Calculated properties

tetradymite (Bi2STe2), Ni substituting for Bi (NiBi)
functional: r2SCAN+rVV10 with HSE06 band edges
ZPL of the conduction-band-to-defect transition (initial charge state 0): 0.55 eV
dFC (electron capture, initial charge state 0): 0.37 eV
average phonon energy for electron capture in charge state 0: 20 meV
S (Huang–Rhys, lower bound) for e⁻ capture at q = 0: 18.4
classical ΔEb for nonradiative electron capture at charge 0: 0.02 eV

NaCuZr2F11 (P-1), (010) surface, ending in F over F, from the bulk band edges
functional: r2SCAN meta-GGA
VBM depth below vacuum: 8.43 eV

tricalcium tungstate (#148), Li substituting for Ca (LiCa)
functional: HSE06 hybrid DFT
E(+/0) - E_VBM: 0.93 eV
E_CBM - E(+/0): 3.94 eV
E(0/−) - E_VBM: 1.21 eV
E_CBM - E(0/−): 3.66 eV

(101) Ga2GeN4Zn surface (#121), terminated by half a plane of Zn, with N beneath
functional: r2SCAN meta-GGA
position of filled surface states above the valence band edge: 0.99 eV
lowest empty surface level below the bottom of the conduction band: 0.28 eV
scalar surface stress ½ Tr f (positive if tensile): -0.7 N/m

Ti-Cu-Sn compound TiCuSn (#186), (10-12) surface plane, Cu-terminated, with Sn and 2 Ti beneath and, on the other side, Sn-terminated, with Cu and 2 Ti beneath
functional: r2SCAN meta-GGA
surface energy γ̄ (mean of top and bottom surfaces): 1.31 J/m²
mean direction-averaged surface stress (tensile positive): 1.6 N/m

wurtzite gallium(III) nitride, complex of B substituting for Ga and Cd substituting for Ga (BGa–CdGa)
functional: HSE06 hybrid DFT
remark: shallow levels aren't counted
highest stable charge state q_max: 1 e
min. stable charge state: -1 e

K2Fe(SO4)2·6H2O (P21/c), (001) surface, ending in H (out of OH2) over H, OH (out of OH2), 2 O, H, K, SO2H, O, H, FeO2, H, O, SO2H, K, H, 2 O, OH2, H, H, OH2 and 2 O
functional: r2SCAN+U
sphere-integrated magnetic moment of the topmost iron atoms: 3.49 Bohr magnetons

ZrSe3 (Cmcm), (130) surface, ending in Se over Se and ZrSe
functional: r2SCAN+rVV10
outward shift δz of outer Se atoms with respect to mid-slab: 0.02 angstrom